Computed values

Crystal  Case  Theory  Remark  E − Ewz [meV per formula unit]
GaN in the flat-layer P6_3/mmc-type hexagonal structure (planarity imposed), cation sites 6.25% occupied by Ge and 2.08% vacant for charge neutrality  stress-free, one quasi-random Ga44Ge3N48 cell  GGA-PBEsol  not checked against measurements  430.0
rocksalt-structured Ga₀.₇₅Sc₀.₂₅N with substitutional Gd at a cation fraction of 16.7%  stress-free, one quasi-random Ga28Sc12Gd8N48 cell  r2SCAN+rVV10  this method missed its lab check  303.6
Lu-doped layered hexagonal Al₀.₈₃Sc₀.₁₇N (2.08% of cation sites, layers held flat)  stress-free, one quasi-random Al39Sc8LuN48 cell  HSE06 on r2SCAN+rVV10 geometries  not checked against measurements  140.3
AlN:Sc (layered hexagonal, planarity enforced, 33.3% of all cation sites, alternate (0001) planes doped)  stress-free, Al32Sc16N48 cell  r2SCAN+rVV10  not checked against measurements  101.8
h-BN-like bulk AlN (layers kept flat) with 6.25% of the cations replaced by Zn and 2.08% of the N atoms removed for charge compensation  stress-free, one quasi-random Al45Zn3N47 cell  r2SCAN+rVV10  not checked against measurements  186.6
Gd-doped layered hexagonal Ga₀.₇₅Sc₀.₂₅N (12.5% of cation sites, layers held flat)  stress-free, one quasi-random Ga30Sc12Gd6N48 cell  LDA  not checked against measurements  179.6
rock salt Al0.83Sc0.17N with compensating vacancies on 4.17% of the cation sites and compensating vacancies on 4.17% of the N sites  stress-free, one quasi-random Al38Sc8N46 cell  r2SCAN+rVV10  this method missed its lab check  112.0
Zn₀.₆₇Mg₀.₃₃O in the flat-layer P6_3/mmc-type hexagonal structure (planarity imposed), cation sites 8.33% occupied by Y and 4.17% vacant for charge neutrality  stress-free, one quasi-random Zn26Mg16Y4O48 cell  LDA  not checked against measurements  43.3
rock salt Al0.83Sc0.17N with In on 12.5% of the cation sites  stress-free, one quasi-random Al34Sc8In6N48 cell  r²SCAN  the same calculation in r2SCAN+rVV10 missed its lab check  342.8
magnesium and titanium co-doped AlN, hexagonal BN-like polymorph with planarity enforced, 25% and 25% of cation sites respectively  stress-free, one quasi-random Al24Mg12Ti12N48 cell  HSE06 on r2SCAN+rVV10 geometries  not checked against measurements  20.6
zinc blende Al0.75Sc0.25N with Lu on 8.33% of the cation sites  stress-free, one quasi-random Al32Sc12Lu4N48 cell  HSE06 on r2SCAN+rVV10 geometries  not checked against measurements  122.5
calcium and hafnium co-doped zinc blende GaN, 4.17 at.% Ca and 4.17 at.% Hf on the cation sublattice  stress-free, one quasi-random Ga44Ca2Hf2N48 cell  r²SCAN  not checked against measurements  34.4
layered hexagonal (held flat) Al0.83Sc0.17N with La on 8.33% of the cation sites  stress-free, one quasi-random Al36Sc8La4N48 cell  r²SCAN  not checked against measurements  218.1
layered hexagonal (held flat) Al0.67Sc0.33N with compensating vacancies on 4.17% of the cation sites and compensating vacancies on 4.17% of the N sites  stress-free, one quasi-random Al30Sc16N46 cell  HSE06 on r2SCAN+rVV10 geometries  not checked against measurements  47.2
zincblende AlN with 25% Sc cation substitution  stress-free, one quasi-random Al36Sc12N48 cell  LDA  not checked against measurements  40.6
Al₀.₇₅Sc₀.₂₅N:Zn,O (rock salt, Zn cation fraction 8.33%, O anion fraction 8.33%)  stress-free, one quasi-random Al32Sc12Zn4N44O4 cell  LDA  the same calculation in r2SCAN+rVV10 missed its lab check  85.2
rocksalt-structured Al₀.₆₇Sc₀.₃₃N with substitutional Gd at a cation fraction of 4.17%  stress-free, one quasi-random Al30Sc16Gd2N48 cell  GGA-PBEsol  the same calculation in r2SCAN+rVV10 missed its lab check  77.1
layered hexagonal (held flat) GaN with Si on 12.5% of the cation sites and compensating vacancies on 4.17% of the cation sites  stress-free, one quasi-random Ga40Si6N48 cell  LDA  not checked against measurements  422.7
B3-type AlN:Si with cation-site occupancies of 6.25% Si and 2.08% compensating vacancies  stress-free, one quasi-random Al44Si3N48 cell  r2SCAN+rVV10  not checked against measurements  51.3
beryllium and tin co-doped GaN, hexagonal BN-like polymorph with planarity enforced, 16.7% and 16.7% of cation sites respectively  stress-free, one quasi-random Ga32Be8Sn8N48 cell  GGA-PBEsol  not checked against measurements  381.8
co-substituted layered hexagonal AlN (no buckling allowed) with Zn at a cation fraction of 2.08% and O at an anion fraction of 2.08%  stress-free, one quasi-random Al47ZnN47O cell  LDA  not checked against measurements  184.3
Mg/Zr co-doped rocksalt GaN with 25% Mg and 25% Zr on the cation sites  stress-free, one quasi-random Ga24Mg12Zr12N48 cell  LDA  the same calculation in r2SCAN+rVV10 missed its lab check  164.4
zincblende AlN containing substitutional Mg (8.33 at.%, cation basis) and O (8.33 at.%, anion basis)  stress-free, one quasi-random Al44Mg4N44O4 cell  r2SCAN+rVV10  not checked against measurements  43.5
Sc-doped layered hexagonal GaN (41.7% of cation sites, layers held flat)  stress-free, one quasi-random Ga28Sc20N48 cell  r2SCAN+rVV10  not checked against measurements  135.2